Sr2HfTiO6 (Amm2, no. 38), -1.6% biaxial strain in the (010) plane by PBEsol => effective mass of electrons 1.51 mₑ
ScNbO4 (Cmmm, no. 65) by mBJ => effective mass of electrons 0.96 mₑ
lonsdaleite (C), at 2 GPa by rSCAN => effective mass of electrons 0.37 mₑ; vs experiment: C (diamond, Fd-3m) at ambient pressure: electron mass 0.386 m_e (single crystal, conductivity, time-resolved cyclotron resonance)
CdCl2-type MgCl2 by LDA => effective mass of electrons 0.36 mₑ
Pb2HfTiO6 (P4/mmm, no. 123) by PBE => effective mass of electrons 0.28 mₑ
Tl4V2O7 (P-3m1, no. 164), -1% uniaxial strain along [1-100] by r2SCAN (remark: doubtful) => effective mass of electrons 1.40 mₑ
ScSbTe3, freestanding sheet by PBEsol => effective mass of electrons 0.27 mₑ
InAl2N3 (Cmc21, no. 36) by r2SCAN => effective mass of electrons 0.28 mₑ
HfSi6C7 (R3m, no. 160) by GFN1-xTB (tight binding) (remark: doubtful) => effective mass of electrons 5.35 mₑ
monoclinic AlNbO4 (C2/m) by PBE (remark: doubtful) => effective mass of electrons 1.40 mₑ
ordered Sn0.5Si0.5O2 (C2, no. 5) by LDA => effective mass of electrons 0.60 mₑ
wurtzite AlN (P63mc) by GLLB-SC => effective mass of electrons 0.32 mₑ
ScLiF4 (R-3m) by PW91 (remark: doubtful) => effective mass of electrons 8.62 mₑ
TiO2(B) (C2/m, no. 12), +0.75% uniaxial strain along [010] by PBEsol => effective mass of electrons 2.09 mₑ; vs experiment: unstrained TiO2 (anatase, I41/amd): electron mass 1 m_e (approximate)
ordered Mg0.4Zn0.6O (Imm2, no. 44), -4.5% uniaxial strain along [100] by PBE => effective mass of electrons 0.24 mₑ
hexagonal La2O3 (P-3m1, no. 164), -3% biaxial strain in the (11-20) plane by PBE => effective mass of electrons 1.35 mₑ